First-principles data

When Ag₅In₃ (Cmmm) is calculated with HSE06, the density of states within about 0.4 eV of the Fermi level is 0.272 states/eV per atom.